Simulation summary

With r2SCAN with HSE06 band edges, we obtain for Zn on the Al site (Zn_{Al}) in CuZn2AlS4 in I-42m, tetragonal (in the growth that favours it most) (remark: further charges may be stable) a formation energy at the VBM for charge state 0 of 0.83 eV and a formation energy at the VBM for charge state -1 of 1.38 eV.

Calculations on a Ni monovacancy (V_{Ni}) in 2H-BaNiO3 in P6_3/mmc, hexagonal (in the growth that favours it most) with r2SCAN with HSE06 band edges yield a formation energy at the VBM for charge state +1 of 3.32 eV, a formation energy at the VBM for charge state 0 of 4.78 eV, a formation energy at the VBM for charge state -1 of 6.28 eV and a formation energy at the VBM for charge state -4 of 12.11 eV.